Computed values

MgO₈P₂Si [Amm2]
functional: MACE-MPA-0+D3(BJ) (machine-learned potential)
wavenumber of the lowest-lying optical phonon at the Brillouin zone centre (negative if imaginary): 119.1 cm^-1

Hf₃O₈W [Amm2]
functional: PET-OMat-S (machine-learned potential)
wavenumber of the lowest-lying optical phonon at the Brillouin zone centre (negative if imaginary): 90.39 cm^-1

Pt2ZnSe3 [P-3m1]
functional: PET-OMat-S (machine-learned potential)
wavenumber of the lowest-lying optical phonon at the Brillouin zone centre (negative if imaginary): 68.09 cm^-1

Al₂IrRh [P4/mmm]
functional: GGA-PBE
wavenumber of the lowest-lying optical phonon at the Brillouin zone centre (negative if imaginary): 128.8 cm^-1

Cl₁₂Cs₄GeTi [R-3m]
functional: r²SCAN
wavenumber of the lowest-lying optical phonon at the Brillouin zone centre (negative if imaginary): 28.07 cm^-1
mean electronic dielectric constant ε∞: 2.880
n∞ (orientational average): 1.697

CuInF4 [C2/m], -0.8% biaxial strain in the (001) plane
functional: GGA-PBEsol
remark: doubtful
wavenumber of the lowest-lying optical phonon at the Brillouin zone centre (negative if imaginary): 20.48 cm^-1

InScO3 [Pm-3m]
functional: SevenNet-l3i5 (machine-learned potential)
wavenumber of the lowest-lying optical phonon at the Brillouin zone centre (negative if imaginary): -214.1 cm^-1

carborundum [P6₃/mmc], at 2 GPa
functional: vdW-DF2
wavenumber of the lowest-lying optical phonon at the Brillouin zone centre (negative if imaginary): 38.28 cm^-1

In₃P₂Sb [I-4m2]
functional: GGA-PBE
wavenumber of the lowest-lying optical phonon at the Brillouin zone centre (negative if imaginary): 42.09 cm^-1

Ti3Nb2N5 [R-3m]
functional: PET-MAD-S 1.6 (machine-learned potential)
wavenumber of the lowest-lying optical phonon at the Brillouin zone centre (negative if imaginary): 107.6 cm^-1

WSe3 [Pm-3m]
functional: r²SCAN
wavenumber of the lowest-lying optical phonon at the Brillouin zone centre (negative if imaginary): -61.04 cm^-1

indium telluride chloride [P6₃mc]
functional: PBE+D3(BJ)
wavenumber of the lowest-lying optical phonon at the Brillouin zone centre (negative if imaginary): -28.09 cm^-1

TiTaC2 [Pmmn], +0.8% uniaxial strain along [100]
functional: GGA-PBEsol
wavenumber of the lowest-lying optical phonon at the Brillouin zone centre (negative if imaginary): 130.7 cm^-1

wurtzite gallium monophosphide [P6₃mc]
functional: PET-MAD-S 1.6 (machine-learned potential)
wavenumber of the lowest-lying optical phonon at the Brillouin zone centre (negative if imaginary): 81.14 cm^-1

AlCoCuRh [F-43m]
functional: GGA-PBEsol
wavenumber of the lowest-lying optical phonon at the Brillouin zone centre (negative if imaginary): 187.9 cm^-1

Ag₂AlCu [P4/mmm], at 8 GPa
functional: GGA-PBEsol
wavenumber of the lowest-lying optical phonon at the Brillouin zone centre (negative if imaginary): 110.7 cm^-1